compound; space group; functional; vibrational Helmholtz energy A_vib at 50 K [meV atom⁻¹]; vibrational Helmholtz energy A_vib at 100 K [meV atom⁻¹]; vibrational Helmholtz energy A_vib at 200 K [meV atom⁻¹]; vibrational Helmholtz energy A_vib at 298 K [meV atom⁻¹]; vibrational Helmholtz energy A_vib at 600 K [meV atom⁻¹]; vibrational Helmholtz energy A_vib at 1000 K [meV atom⁻¹]
PtPdSr2O6; R-3; DFT-r2SCAN; 54; 52; 39; 17; -87; -283
MnLiK2O4; C2/m; r²SCAN+U; 60; 58; 45; 24; -78; -268
monoclinic ZrO2; -; DFT-r2SCAN; 70; 69; 62; 48; -31; -190
La3PdO6; R-3; DFT-r2SCAN; 50; 48; 36; 16; -87; -281
CaSiP2; P41212; DFT-r2SCAN; 48; 46; 33; 12; -94; -292
Rb2Si2S5; C2/c; r²SCAN+rVV10; 43; 39; 20; -9; -136; -363
Ba2ZnSc(BO3)3; P-1; DFT-r2SCAN; 88; 87; 77; 61; -21; -181
NbOBr2; C2; r²SCAN+rVV10; 40; 36; 17; -11; -139; -366
NbLi5O5; C2/c; DFT-r2SCAN; 74; 73; 67; 54; -19; -171
PNF2; Cmc21; r²SCAN+rVV10; 94; 91; 79; 62; -24; -187
half-Heusler NiErSb; F-43m; DFT-r2SCAN; 26; 22; 0.0; -32; -175; -425
YKO2; R-3m; DFT-r2SCAN; 49; 47; 36; 15; -87; -281
NbFeBa2O6; P63/mmc; r²SCAN+U; 55; 53; 41; 21; -80; -269
BiAsS3; Pnma; r²SCAN+rVV10; 30; 25; 4; -29; -170; -417
KFeH4P4O14; P-1; r²SCAN+U+rVV10; 127; 126; 119; 107; 42; -90
TaTiO4; I41md; r²SCAN+U; 69; 67; 59; 44; -38; -203
HfIn3Sc3Se8; R-3m; r²SCAN+rVV10; 23; 17; -9; -46; -204; -473
ordered Mg0.5Zn0.5Se; I-42d; r²SCAN+rVV10; 32; 27; 8; -23; -159; -398
OsLa6NaI12; R-3; r²SCAN+rVV10; 13; 3; -32; -80; -270; -583
LaZnAl11O19; P63mc; DFT-r2SCAN; 88; 88; 83; 74; 12; -122
CrMnF5; C2/c; r²SCAN+U; 53; 51; 38; 17; -85; -278
Hf3InF15; R-3c; DFT-r2SCAN; 54; 52; 42; 22; -76; -262
CaMnP4O12; C2/c; r²SCAN+U; 95; 94; 86; 71; -3; -152
Sr5B4TeO14; P4/mnc; DFT-r2SCAN; 85; 83; 72; 55; -31; -197